Simulation summary

crystal; space group; case; functional; remark; result
NaCl-type DyS; -; -; PET-OMat-S (machine-learned potential); not the ground state; volume 21 Å³/atom
TiV3O8; No. 1; -; DFT-r2SCAN; -; "density of states within about 0.4 eV of the Fermi level 0.236 states/eV per atom; spin polarisation near the Fermi level 99.74 %; largest spin moment on one atom 1.050 μB"
Sn2PtS2Se4; No. 156; neutral sulfur monovacancy (next to 3 Sn), 36-atom supercell, elemental reference states; DFT-r2SCAN; doubtful: it includes the strain energy of another functional's geometry; defect formation energy 1.7 eV
SrAs2Se2S2; No. 1; -; MACE-MPA-0 (machine-learned potential); -; volume 29 Å³/atom
Sn3WSe8; No. 164; -; r2SCAN+rVV10; -; energy of formation -0.4 eV/atom
rhombohedral EuOF(0001) slab; -; 6.4 Å slab; WC; -; net moment 2.0 μB/atom
ordered Sc2PSe0.75S0.25; No. 42; -; SG4; doubtful: it includes the strain energy of another functional's geometry; energy of formation -1.7 eV/atom
AgTaO3(101) slab; No. 127; 9.6 Å slab; PET-OMAD-S (machine-learned potential); -; surface energy 0.8 J/m2